First-principles data

Q: What does r2SCAN+rVV10 give for the reaction O-SiH3* + Me2NNH2 → O-SiH2(NHNMe2)* + H2 (co-reactant's ligand exchange; following O-H* + SiH3(NiPr2) → O-SiH3* + HNiPr2; the grafted Si is bonded to one O of the surface) on α-cristobalite SiO2(101) with 4.9 single silanols per nm² (1.63 nm² cell)?
A: The final length of the Si-N bond formed in the reaction is 1.74 Å and the final length of the H-O bond formed in the reaction is 1.00 Å.